Simulation summary

crystal; symmetry; system; functional; remark; result
Mo2VSi2; P4/mbm; +2.4% biaxial strain in the (001) plane, other dimensions held; LAK; -; calculated band gap 0.0 eV
Co4 Hf1 In4 Ni4 Zr3; P4̄3m; -; mBEEF; -; total magnetic moment per atom 0.5 μB per atom
Ga2 S2 Se1 Te1 Zn1; P1; [001] axis strained uniaxially by +0.8%; DFT-PBEsol; -; "strong optical absorption onset E_onset at 10 μm⁻¹ 2.308 eV; reflectivity at 589 nm 30.99 %; optical constant n at 589 nm 3.496; optical extinction coefficient at a wavelength of 589 nm 0.225; optical constant n at 193 nm 1.819; optical extinction coefficient at a wavelength of 193 nm 2.250"
orthorhombic Bi₂Se₃; Pnma; [010] axis strained uniaxially by -1.5%; DFT-r2SCAN; -; "longest center-to-vertex distance in the Se coordination polyhedron 3.204 Å; average transverse strain 0.610 %"
BaBi4O6Br2; I4/mmm; -; r2SCAN+D3(BJ); -; calculated band gap 0.0 eV
Pb1 W3; Pm3̄n; ε_biax = +0.5% in the (111) plane; DFT-r2SCAN; -; "reflectivity at 589 nm 55.00 %; optical constant n at 589 nm 4.560; optical extinction coefficient at a wavelength of 589 nm 3.102; optical constant n at 193 nm 1.874; optical extinction coefficient at a wavelength of 193 nm 2.337"
Ag3 Co4; R3̄m; at the lattice parameters of Co₄Cu₃; DFT-PBEsol; -; total magnetic moment per atom 0.9 μB per atom
As2 O1 S2; P4/nmm; -; rVV10; without LO-TO splitting; highest optical phonon frequency at Γ 478 cm⁻¹
Cl1 Hg2 N1; P6₃/mmc; -; DFT-PBEsol; -; E_f 0.1 eV per atom
D03-ordered Fe₃Al; -; ε = -3.6% along [111], all other strain components zero; PET-OMat-S (machine-learned potential); -; "E_strain 15.50 meV atom⁻¹; uniaxial stress (+ tensile, − compressive) -12.20 GPa"
Co3 Hf2 Ni1 Si4; C222; -; WC; doubtful: it includes the strain energy of another functional's geometry; E_f -0.8 eV per atom
O6 Sn1 Sr1 Te1; P312; -; GW (G₀W₀@LDA); -; calculated band gap 5.0 eV